Simulation summary

Compound	Space group	Theory	Volume [A^3/atom]
hexagonal Zr3RhSi3Ge2	P-62m	r2SCAN meta-GGA	17